formula & system & theory & remark & energy change on ligand uptake [eV] \\
\hline
ScF3(100) at its sixfold site & reaction Sc(NMe2)* + F* + HNMe2(g) → Sc(NMe2)2* + HF(g) at a top Sc atom (originally bonded to 6 F), 1.62 nm² cell & ωB97M-V//r2SCAN+rVV10 & not checked against measurements; a state may be metastable & 1.34 \\
LaCl3(10-10) slab & reaction La(dmae)* + Cl* + Hdmae(g) → La(dmae)2* + HCl(g) (dmae = 2-dimethylaminoethoxide) at a top La atom (originally bonded to 8 Cl), surface area of 1.96 nm² per cell & RPBE//r2SCAN+rVV10 & not checked against measurements & 0.73 \\
amorphous GaF3 & reaction Ga(C2H5)2* + F* + C2H6(g) → Ga(C2H5)3* + HF(g) at a top Ga atom (originally bonded to 5 F), 1.39 nm² cell & HSE06-D3(BJ)//r2SCAN+rVV10 & not checked against measurements; a state may be metastable; one site of one small amorphous model & 1.49 \\
SrF2(111) slab & reaction Sr(CO)* + CO(g) → Sr(CO)2* at a top Sr atom (originally bonded to 7 F), surface area of 1.29 nm² per cell & ωB97M-V//r2SCAN+rVV10 & not checked against measurements; a state may be metastable & 1.77 \\
fluorinated monoclinic HfO2(-111) surface at a F coverage of 18.3 nm⁻² & reaction Hf(OH)3* + F* + H2O(g) → Hf(OH)4* + HF(g) at a top Hf atom (originally bonded to 6 F; already out on the surface, 6.3 Å from its lattice site), rebuilt surface structure, A_cell = 1.31 nm² & rev-vdW-DF2//r2SCAN+rVV10 & not checked against measurements; a state is an ion pair, not a neutral adsorbed molecule; a state may be metastable; includes a rearrangement of the surface; the surface has many rebuilt forms, and lower ones may exist; the surface is metastable, as it has a lower form & 0.17 \\
6-fold site of α-AlF3(01-12) & reaction Al(CH3)2* + F* + Al(CH3)3(g) → Al(CH3)3* + AlF(CH3)2(g) at a top Al atom (originally bonded to 6 F), surface area of 1.92 nm² per cell & r2SCAN+rVV10 & not checked against measurements & 0.62 \\
FeF3(01-12), fivefold site & reaction FeCl* + F* + SiCl4(g) → FeCl2* + SiFCl3(g) at a top Fe atom (originally bonded to 5 F), surface area of 1.33 nm² per cell & r2SCAN+rVV10 & not checked against measurements; a state may be metastable & -0.41 \\
CuCl2(001) slab & reaction Cu* + Cl* + Htfac(g) → Cu(tfac)* + HCl(g) (tfac = trifluoroacetylacetonate) at a top Cu atom (originally bonded to 4 Cl), surface area of 1.67 nm² per cell & HSE06-D3(BJ)//r2SCAN+rVV10 & not checked against measurements; a lower magnetic state may exist & 1.40 \\
MnCl2(10-14) & reaction Mn(CH3COO)* + Cl* + CH3COOH(g) → Mn(CH3COO)2* + HCl(g) at a top Mn atom (originally bonded to 5 Cl), 1.58 nm² cell & rev-vdW-DF2//r2SCAN+rVV10 & not checked against measurements & 0.20 \\
HfOF2 in the amorphous phase & reaction Hf* + F* + HI(g) → HfI* + HF(g) at a top Hf atom (originally bonded to 6 F), surface area of 1.39 nm² per cell & RPBE//r2SCAN+rVV10 & not checked against measurements; one site of one small amorphous model & 0.49 \\
InF3(01-12) slab & reaction In(tfac)* + F* + Htfac(g) → In(tfac)2* + HF(g) (tfac = trifluoroacetylacetonate) at a top In atom (originally bonded to 6 F), surface area of 1.17 nm² per cell & HSE06-D3(BJ)//r2SCAN+rVV10 & not checked against measurements; a state may be metastable & 0.18 \\
fluorinated α-Al2O3(0001), with 15.3 F per nm² & reaction Al(OiPr)2* + F* + iPrOH(g) → Al(OiPr)3* + HF(g) at a top Al atom (originally bonded to 3 O and 3 F), 1.37 nm² cell & rev-vdW-DF2//r2SCAN+rVV10 & not checked against measurements; a state may be metastable & 1.54 \\
β-ZrF4(100) with one extra ZrF4 unit & reaction ZrH* + F* + H2(g) → ZrH2* + HF(g) at the added Zr atom (originally bonded to 6 F), surface area of 1.54 nm² per cell & rev-vdW-DF2//r2SCAN+rVV10 & not checked against measurements & 1.85 \\
SnF4(001) slab & reaction Sn(CH3COO)* + F* + CH3COOH(g) → Sn(CH3COO)2* + HF(g) at a top Sn atom (originally bonded to 6 F), surface area of 1.65 nm² per cell & RPBE//r2SCAN+rVV10 & not checked against measurements & 0.68 \\
YF3(010) slab & reaction Y(HCOO)* + F* + HCOOH(g) → Y(HCOO)2* + HF(g) at a top Y atom (originally bonded to 8 F), surface area of 1.66 nm² per cell & HSE06-D3(BJ)//r2SCAN+rVV10 & not checked against measurements & -0.20 \\
anatase TiO2(101) after fluorination to 10.3 F nm⁻² & reaction Ti* + F* + SiH4(g) → TiH* + SiH3F(g) at a top Ti atom (originally bonded to 4 O and 2 F), surface area of 1.16 nm² per cell & ωB97M-V//r2SCAN+rVV10 & not checked against measurements; a state may be metastable & 0.68 \\
HfF4 in the amorphous phase & reaction HfH3* + F* + H2(g) → HfH4* + HF(g) at a top Hf atom (originally bonded to 6 F), surface area of 1.39 nm² per cell & ωB97M-V//r2SCAN+rVV10 & not checked against measurements; includes a rearrangement of the surface; one site of one small amorphous model & 2.09 \\
BaF2(111) & reaction BaI* + F* + HI(g) → BaI2* + HF(g) at a top Ba atom (originally bonded to 7 F), 1.48 nm² cell & RPBE//r2SCAN+rVV10 & not checked against measurements; a state may be metastable & 0.09 \\
fluorinated rutile SnO2(110) (9.3 F/nm²) & reaction SnH3* + F* + SiH4(g) → SnH4* + SiH3F(g) at a top Sn atom (originally bonded to 5 O and 1 F), surface area of 1.29 nm² per cell & r2SCAN+rVV10 & not checked against measurements; a state may be metastable; sensitive to the slab's thickness; the last uptake includes an O atom's return to its site & -0.01 \\
Ni(111) with one atom added on the surface & reaction Ni* + HCOOH(g) → Ni(HCOO)* + 0.5 H2(g) at the added Ni atom (originally bonded to 3 Ni), surface area of 1.30 nm² per cell & rev-vdW-DF2//r2SCAN+rVV10 & not checked against measurements & -1.27 \\
FeCl2(10-14) slab & reaction Fe(NH3)* + NH3(g) → Fe(NH3)2* at a top Fe atom (originally bonded to 5 Cl), surface area of 1.50 nm² per cell & r2SCAN+rVV10 & not checked against measurements & -0.80 \\
AgCl(100) slab & reaction Ag* + Cl* + C2H6(g) → Ag(C2H5)* + HCl(g) at a top Ag atom (originally bonded to 4 Cl), surface area of 1.81 nm² per cell & ωB97M-V//r2SCAN+rVV10 & not checked against measurements; a state may be metastable; the whole slab distorted, so it may not be the real surface & 2.49 \\
β-PbF2(111) & reaction PbH* + F* + SiH4(g) → PbH2* + SiH3F(g) at a top Pb atom (originally bonded to 7 F), 1.35 nm² cell & ωB97M-V//r2SCAN+rVV10 & not checked against measurements; a state may be metastable; may include a rearrangement of the surface & 0.40 \\
α-PdCl2(110) & reaction Pd* + Cl* + CH3OH(g) → Pd(OCH3)* + HCl(g) at a top Pd atom (originally bonded to 4 Cl), 1.55 nm² cell & r2SCAN+rVV10 & not checked against measurements & 0.57 \\